Computed values

We ran r²SCAN on the V_Ti–O complex in Ti2CN (space group I4_1/amd) (5 Ti neighboring O, with off-lattice displacement of host C) and found that its shortest oxygen-titanium distance is 2.11 Å, its O–vacancy distance (vacancy on the nearest ideal C site) is 0.10 Å and its distance from O to the nearest Ti vacancy is 2.2 Å.